Simulation summary

When CoCp2 adsorbed on 4H-SiC(0001), with one H on each top Si atom (coverage 1.02 per nm², intact) is calculated with HSE06-D3//r²SCAN+rVV10 (remark: not checked against measurements; the gap nearly closes, so it's sensitive to the cell and method), the E_ads (negative for stable adsorption) is -0.45 eV.

We ran optB86b-vdW on r²SCAN geometries on Cr replacing Ta in Ta₄N₅ [I4/m] (chemical potentials bounded by the elemental phases or spontaneous vacancy formation, competing compounds not considered) (remark: not checked against measurements) and found that its dissolution energy of Cr from bulk Cr (Ta-rich) is 1.87 eV and its dissolution energy of Cr from bulk Cr (N-rich) is -0.69 eV.

We ran G0W0@ωB97X-D3(BJ)//ωB97X-D3(BJ) on gaseous SiH2(OtBu) (name: (tert-butoxo)dihydridosilicon) (remark: not checked against measurements) and found that its ionisation energy of occupied level 1, counted from the highest, degenerate levels grouped is 8.0 eV, its ionisation energy of occupied level 2, counted from the highest, degenerate levels grouped is 10.9 eV, its ionisation energy of occupied level 3, counted from the highest, degenerate levels grouped is 11.1 eV, its ionisation energy of occupied level 4, counted from the highest, degenerate levels grouped is 11.5 eV, its ionisation energy of occupied level 5, counted from the highest, degenerate levels grouped is 12.4 eV and its ionisation energy of occupied level 6, counted from the highest, degenerate levels grouped is 13.0 eV.

When Ir(Me-amd)(CO)2 adsorbed on Ir(111) precovered with 23.0 B per nm² (1.61 nm² cell, Me-amd: N,N'-dimethylacetamidinate) is calculated with rev-vdW-DF2 (remark: the layer has a lower arrangement that the search missed; the search may have missed a lower arrangement of the layer), the minimum bond length from adsorbed-species iridium to surface boron is 2.25 Å, the minimum bond length from adsorbed-species nitrogen to surface boron is 1.52 Å, the r(Ir–N) within the adsorbate is 2.11 Å, the maximum C-N bond length within the adsorbate is 1.47 Å, the C-C bond length of the adsorbed species is 1.50 Å and the maximum Ir-C bond length within the adsorbate is 1.88 Å.